According to DFT (LDA), Li₄PCl (space group R3̄m) has an electron effective mass of 0.31 m_e.
At the DFT (PBE) level, ZnMgBa₄As₄ (space group I222) (-0.75% biaxial strain in the (001) plane) shows an electron effective mass of 0.36 m_e.